DFT results

HSE run on GaN(0001)–Al2O3 interface structure, O atom (bonded to 2 Al at 1.69 to 1.71 Å with an angle of 98°; 2.9 Å from the defect's centre; 5.1 Å into the amorphous Al2O3 from the interface at the Ga face (0001) of GaN) at an O vacancy (charge +2; 4.8 Å into the amorphous Al2O3 from the interface at the Ga face (0001) of GaN) in a stack (remark: one small model of the interface; the glass has partly ordered; includes a wider rearrangement of the stack) finished: ground-state IAO charge of O = -0.97 e
HSE run on amorphous HfO2 on amorphous SiO2 (model 2), O atom (bonded to 4 Hf at 2.02 to 2.50 Å; 4.2 Å into the amorphous HfO2 from the interface) in a stack (remark: one small model of the interface) finished: ground-state IAO charge of O = -0.79 e
HSE run on SiO2/Si(001) (model 3), O atom (bonded to 2 Si at 1.65 Å with an angle of 129°; 2.7 Å from the defect's centre; 1.0 Å into the Si from the interface) at a Si dangling bond (backed by three Si, a centre of the Pb family) with added OH (charge 0; 0.3 Å into the Si from the interface) in a stack (remark: one small model of the interface; includes a wider rearrangement of the stack; atoms move off their sites) finished: ground-state IAO charge of O = -0.88 e
HSE run on HfO2 on the Ga-terminated (001) face of GaAs, O atom (bonded to 2 Hf at 1.90 to 1.98 Å with an angle of 146°; 2.2 Å into the amorphous HfO2 from the interface) in a stack (remark: one small model of the interface) finished: ground-state IAO charge of O = -0.70 e
HSE run on SiO2/4H-SiC stack with (0001) and (000-1) interfaces (model 4), O atom (bonded to 2 Si at 1.64 to 1.67 Å with an angle of 136°; 1.0 Å into the amorphous SiO2 from the interface at the Si face (0001) of 4H-SiC) in a stack (remark: one small model of the interface) finished: ground-state IAO charge of O = -0.89 e
HSE run on SiO2/Si0.75Ge0.25(110) system with the in-plane lattice parameter fixed to that of Si, O atom (bonded to 1 H at 0.99 Å and 2 Si at 1.74 to 1.88 Å; bonded to the added H; 1.1 Å into the amorphous SiO2 from the interface) at interstitial H (charge +1; 1.3 Å into the amorphous SiO2 from the interface) in a stack (remark: one small model of the interface) finished: ground-state IAO charge of O = -0.74 e
HSE run on amorphous SiO2 on an amorphous InGaZnO4 substrate, O atom (bonded to 1 Si at 1.63 Å and 2 In at 2.21 to 2.31 Å; 0.5 Å into the amorphous InGaZnO4 from the interface) in a stack (remark: one small model of the interface) finished: ground-state IAO charge of O = -0.89 e
HSE run on (110) silicon with HfO2 over an interlayer of SiO2, O atom (bonded to 2 Si at 1.61 Å with an angle of 132°; 2.6 Å into the amorphous SiO2 from the Si/SiO2 interface at the channel's lower face) in a stack (remark: one small model of the interface) finished: ground-state IAO charge of O = -0.92 e
HSE run on Si4O5N2 on Si(001), O atom (bonded to 2 Si at 1.63 to 1.64 Å with an angle of 139°; 2.6 Å from the defect's centre; 1.4 Å into the amorphous Si4O5N2 from the interface) at an O vacancy (charge 0; 1.3 Å into the amorphous Si4O5N2 from the interface) in a stack (remark: one small model of the interface) finished: ground-state IAO charge of O = -0.90 e
HSE run on amorphous ZrO2 on an amorphous SiO2 substrate, O atom (bonded to 4 Zr at 2.05 to 2.57 Å; 4.8 Å into the amorphous ZrO2 from the interface) in a stack (remark: one small model of the interface) finished: ground-state IAO charge of O = -0.77 e
HSE run on amorphous Al2O3 on an amorphous InGaZn4O7 substrate, O atom (bonded to 1 H at 0.98 Å and 2 Zn at 1.93 to 1.97 Å; bonded to the added H; 1.2 Å into the amorphous InGaZn4O7 from the interface) at Si on Zn's site with added H (charge +1; 2.6 Å into the amorphous InGaZn4O7 from the interface) in a stack (remark: one small model of the interface; includes a wider rearrangement of the stack) finished: ground-state IAO charge of O = -1.08 e
HSE run on amorphous HfO2 on an amorphous Al2O3 substrate, O atom (bonded to 1 Al at 1.70 Å and 1 Hf at 1.90 Å with an angle of 147°; 1.5 Å from the defect's centre; 0.4 Å into the amorphous Al2O3 from the interface) at an O vacancy (charge +2; 0.5 Å into the amorphous Al2O3 from the interface) in a stack (remark: one small model of the interface; includes a wider rearrangement of the stack) finished: ground-state IAO charge of O = -0.79 e
HSE run on orthorhombic-phase (100) Hf0.5Zr0.5O2 on top of a-SiO2, O atom (bonded to 1 Si at 1.60 Å and 1 Zr at 2.04 Å with an angle of 103°; 0.9 Å into the amorphous SiO2 from the interface) in a stack (remark: one small model of the interface; the alloy is an ordered stand-in) finished: ground-state IAO charge of O = -0.87 e
HSE run on amorphous SiO2 on β-Ga2O3(010), O atom (bonded to 2 Si at 1.61 Å with an angle of 127°; 6.2 Å into the amorphous SiO2 from the interface) in a stack (remark: one small model of the interface) finished: ground-state IAO charge of O = -0.92 e
HSE run on amorphous Al2O3 on amorphous InGaZnO4, O atom (bonded to 1 H at 0.97 Å, 1 Al at 1.94 Å and 1 Ga at 1.95 Å; bonded to the added H; 0.8 Å into the amorphous InGaZnO4 from the interface) at a Ga vacancy with added 2 H (charge +1; 2.0 Å into the amorphous InGaZnO4 from the interface) in a stack (remark: one small model of the interface; includes a wider rearrangement of the stack; a lower structure may be missing) finished: ground-state IAO charge of O = -0.78 e
HSE run on amorphous Al2O3 on an amorphous SiO2 substrate, O atom (bonded to 1 Si at 1.69 Å and 2 Al at 1.76 to 1.91 Å; 2.5 Å from the defect's centre; 1.0 Å into the amorphous Al2O3 from the interface) at an O vacancy with added H (charge +1; 0.3 Å into the amorphous Al2O3 from the interface) in a stack (remark: one small model of the interface; includes a wider rearrangement of the stack) finished: ground-state IAO charge of O = -0.88 e